{"formula": "amorphous SiO2 with 4.1 OH per nm²", "case": "band of the Si-O stretch of OH bonded to Hf and Si (one mode per cell) at the reacting site before the step O-H* + O-Hf(OMe)3* → (O)2Hf(OMe)2* + MeOH (earlier: Hf(OMe)4 monomer binds at O-H and loses OMe as MeOH), 1.5 nm² cell", "xc": "GGA-PBEsol", "remark": "not checked against measurements; one small patch, and a learned potential made the glass", "IR band intensity per simulation cell (electric field along the surface normal) [km/mol]": 42}